DFT results

| Formula | System | Theory | Remark | Ec,int from the path's maximum slope, forward direction [MV/cm] | Intrinsic coercive field from max. dE/dP along the path, backward switching [MV/cm] |
|---|---|---|---|---|---|
| ZrO2 (Pca2₁) doped with Ce at 12.5% of the cation sublattice | Zr28Ce4O64 SQS (one configuration), (111) film strained biaxially by -2%, collective polarization reversal, o-t-o path | PBEsol | the same calculation in r2SCAN+rVV10 missed its lab check; real films switch at far lower fields | 7.5 | 5.5 |
| polar orthorhombic (Pca21) HfO2 with Sc on 6.25% of the cation sites and Mo on 3.12% of the cation sites | at zero stress, one Hf29Sc2MoO64 SQS realization, spatially uniform switching, roles of polar and spacer layers exchanged | PBEsol | the same calculation in r2SCAN+rVV10 missed its lab check; another path to the same state is lower; real films switch at far lower fields | 15.0 | 14.2 |
| polar o-HfO2 with 6.25% of the cations replaced by Sc and 1.56% of the O sites left vacant as compensation | (001)-oriented film at 0% epitaxial strain, biaxial, one Hf30Sc2O63 special quasirandom structure, uniform switching through the Pbcm phase, oxygen ions passing through the cation planes | PBEsol | the same calculation in r2SCAN+rVV10 missed its lab check; real films switch at far lower fields | 18.6 | 18.6 |
| polar orthorhombic (Pca21) ZrO2 with Ti on 12.5% of the cation sites | (001) film at 0% biaxial strain, one quasi-random Zr28Ti4O64 cell, uniform polarization reversal through the tetragonal structure | LDA | the same calculation in r2SCAN+rVV10 missed its lab check; real films switch at far lower fields | 8.6 | 11.5 |
| polar o-phase of ZrO2 (Pca2₁) | (011) film, -2% biaxial strain, homogeneous switching via Pbcm with O crossing the cation planes | PBEsol | the same calculation in r2SCAN+rVV10 missed its lab check; real films switch at far lower fields | 14.4 | 14.3 |
| polar o-HfO2 with 6.25% of the cations replaced by Y and 1.56% of the O sites left vacant as compensation | (111) layer under equibiaxial strain of +2%, one Hf30Y2O63 special quasi-random cell, domain-wall-free switching with interchange of spacer and polar sublayers | r²SCAN+rVV10 | this method missed its lab check; another path to the same state is lower; real films switch at far lower fields | 15.4 | 13.4 |
| polar o-HfO2 with 3.12% of the cations replaced by Be and 1.56% of the O sites left vacant as compensation | Hf31BeO63 SQS (one configuration), (001) film strained biaxially by 0%, collective polarization reversal, o-t-o path | r²SCAN+rVV10 | this method missed its lab check; the tetragonal structure is distorted; real films switch at far lower fields | 12.8 | 13.5 |
| GaN (wurtzite), Be content 8.33% and Ge content 8.33% of cation sites | σ = 0, Ga40Be4Ge4N48 SQS (one configuration), homogeneous P reversal, wurtzite → h-BN-like → inverted wurtzite | LDA | the same calculation in r2SCAN+rVV10 missed its lab check; real films switch at far lower fields | 36.3 | 36.1 |
| polar o-HfO2 with 12.5% of the cations replaced by Gd and 3.12% of the O sites left vacant as compensation | (001) layer under equibiaxial strain of 0%, one Hf28Gd4O62 special quasi-random cell, domain-wall-free switching with interchange of spacer and polar sublayers | PBEsol | the same calculation in r2SCAN+rVV10 missed its lab check; real films switch at far lower fields | 9.1 | 1.7 |
| cation–anion codoped Pca2₁ ZrO2 (Y on 3.12% of cation sites, Cl on 1.56% of anion sites) | stress-free, single Zr31YO63Cl special quasirandom structure, collective polarization reversal through the Pbcm intermediate with oxygen crossing the cation planes | LDA | the same calculation in r2SCAN+rVV10 missed its lab check; real films switch at far lower fields | 14.0 | 13.8 |
| polar o-HfO2 with 6.25% of the cations replaced by Lu and 1.56% of the O sites left vacant as compensation | Hf30Lu2O63 SQS (one configuration), (001) film strained biaxially by -2%, collective polarization reversal, o-t-o path | r2SCAN | the same calculation in r2SCAN+rVV10 missed its lab check; real films switch at far lower fields | 15.9 | 13.0 |
| polar o-HfO2 with 6.25% of the cations replaced by Gd and 1.56% of the O sites left vacant as compensation | Hf30Gd2O63 SQS (one configuration), (111) film strained biaxially by -2%, collective polarization reversal, o-t-o path | LDA | the same calculation in r2SCAN+rVV10 missed its lab check; real films switch at far lower fields | 7.7 | 9.1 |